Calculated properties

Q: What does r²SCAN give for Pt4CuAl (Cmmm)?
A: The crystallographic density Dx is 16.91 g/cm^3, the energy above the lowest-energy combination of other phases is 11 meV per atom, the cohesive energy (E_coh) is 5.58 eV per atom and the Fermi-level density of states is 0.49 per eV per atom.

Q: What does r²SCAN give for NiNbO4 (P-1)?
A: The crystallographic density Dx is 5.73 g/cm^3, the energy above the lowest-energy combination of other phases is 72 meV per atom and the cohesive energy (E_coh) is 5.81 eV per atom.

Task: estimate the r²SCAN result for Hf4H (P3m1).
Answer: crystallographic density Dx 12.86 g/cm^3, cohesive energy (E_coh) 5.70 eV per atom and Fermi-level density of states 0.869 per eV per atom

Q: What does r2SCAN+D4 give for YBi6Te5 (P-3m1)?
A: The crystallographic density Dx is 7.83 g/cm^3, the energy above the lowest-energy combination of other phases is 36 meV per atom and the Fermi-level density of states is 0.24 per eV per atom.

Task: estimate the r²SCAN result for Co2PtGe4As2 (P21/c).
Answer: crystallographic density Dx 8.68 g/cm^3, cohesive energy (E_coh) 4.23 eV per atom and Fermi-level density of states 0.229 per eV per atom

Task: estimate the r²SCAN result for NaMoO3 (Im-3).
Answer: crystallographic density Dx 4.89 g/cm^3, energy above the lowest-energy combination of other phases 4 meV per atom, cohesive energy (E_coh) 5.24 eV per atom and Fermi-level density of states 0.23 per eV per atom

Task: estimate the HSE result for Y13HfGe7Se7 (C2).
Answer: crystallographic density Dx 5.84 g/cm^3 and energy above the lowest-energy combination of other phases 20 meV per atom

Q: What does r2SCAN+rVV10 give for Ba4Mg3AsO (I4/mcm)?
A: The crystallographic density Dx is 3.87 g/cm^3, the energy above the lowest-energy combination of other phases is 154 meV per atom, the cohesive energy (E_coh) is 3.19 eV per atom and the Fermi-level density of states is 0.49 per eV per atom.

Q: What does r²SCAN give for K2Au3Te3 (P-62m)?
A: The crystallographic density Dx is 6.14 g/cm^3, the energy above the lowest-energy combination of other phases is 60 meV per atom, the cohesive energy (E_coh) is 2.89 eV per atom and the Fermi-level density of states is 0.18 per eV per atom.

Task: estimate the GGA-PBEsol result for K2Th2O5 (C2/m).
Answer: crystallographic density Dx 5.85 g/cm^3 and energy above the lowest-energy combination of other phases 105 meV per atom

Task: estimate the r2SCAN+rVV10 result for KPb12MoS14 (P1).
Answer: crystallographic density Dx 7.05 g/cm^3, energy above the lowest-energy combination of other phases 40 meV per atom and cohesive energy (E_coh) 3.79 eV per atom

Task: estimate the r2SCAN+rVV10 result for HfTiGe2AsTe (P4/nmm) (spin-unpolarized).
Answer: crystallographic density Dx 8.15 g/cm^3, cohesive energy (E_coh) 4.92 eV per atom and Fermi-level density of states 0.264 per eV per atom

Q: What does r²SCAN give for B7AsO12 (P21/c)?
A: The crystallographic density Dx is 2.16 g/cm^3, the energy above the lowest-energy combination of other phases is 34 meV per atom and the cohesive energy (E_coh) is 6.36 eV per atom.

Q: What does r2SCAN+rVV10 give for In2TeSe4 (I4/m)?
A: The crystallographic density Dx is 5.61 g/cm^3, the energy above the lowest-energy combination of other phases is -2 meV per atom and the cohesive energy (E_coh) is 3.15 eV per atom.

Q: What does r²SCAN give for Dy3Ni7B2 (P63/mmc)?
A: The crystallographic density Dx is 9.83 g/cm^3, the energy above the lowest-energy combination of other phases is -19 meV per atom and the Fermi-level density of states is 0.47 per eV per atom.

Experiment gives ZrBr3 (hexagonal, P63/mcm) a density of 4.52 g/cm³.
Q: What does r2SCAN+rVV10 give for ZrBr3 (Fddd)?
A: The crystallographic density Dx is 4.65 g/cm^3, the energy above the lowest-energy combination of other phases is 23 meV per atom and the cohesive energy (E_coh) is 4.17 eV per atom.

Task: estimate the r²SCAN result for Y4ThN5 (I4/m).
Answer: crystallographic density Dx 7.16 g/cm^3, energy above the lowest-energy combination of other phases 3 meV per atom, cohesive energy (E_coh) 6.55 eV per atom and Fermi-level density of states 0.15 per eV per atom

Task: estimate the r2SCAN+rVV10 result for HfTe (I41md).
Answer: crystallographic density Dx 10.95 g/cm^3, energy above the lowest-energy combination of other phases 32 meV per atom, cohesive energy (E_coh) 5.38 eV per atom and Fermi-level density of states 0.05 per eV per atom

Task: estimate the r²SCAN result for TaRhGe (F-43m).
Answer: crystallographic density Dx 11.33 g/cm^3, energy above the lowest-energy combination of other phases -99 meV per atom and cohesive energy (E_coh) 6.35 eV per atom

Q: What does r²SCAN give for Re3Al2Si4 (Fmmm)?
A: The crystallographic density Dx is 10.06 g/cm^3, the energy above the lowest-energy combination of other phases is 87 meV per atom, the cohesive energy (E_coh) is 5.78 eV per atom and the Fermi-level density of states is 0.22 per eV per atom.

Task: estimate the r2SCAN+U result for MnFe2HfSb(PO4)6 (P1).
Answer: crystallographic density Dx 3.85 g/cm^3 and energy above the lowest-energy combination of other phases 34 meV per atom

Task: estimate the r²SCAN result for orthorhombic CaHfO3.
Answer: crystallographic density Dx 6.98 g/cm^3, energy above the lowest-energy combination of other phases -38 meV per atom and cohesive energy (E_coh) 7.05 eV per atom

Q: What does r2SCAN+U give for CuMnVO4 (Cmcm)?
A: The crystallographic density Dx is 4.79 g/cm^3 and the energy above the lowest-energy combination of other phases is 25 meV per atom.

Task: estimate the r²SCAN result for Ir8Pd3Hg4Ga3Al6 (Pmm2).
Answer: crystallographic density Dx 13.82 g/cm^3, cohesive energy (E_coh) 4.89 eV per atom and Fermi-level density of states 0.24 per eV per atom